{"compound": "Ta6Nb", "space_group": "R-3", "method": "DFT (r2SCAN)", "unscreened plasma energy of free electrons [eV]": 7.59, "least unscreened plasma energy over polarisations [eV]": 7.51, "plasmonic quality −ε1/ε2 at 633 nm": 0.58, "sunlight absorbed by an opaque piece [%]": 32, "daylight through a 10 nm film [%]": 43, "mean interband ε2 from 800 to 2500 nm": 9.1}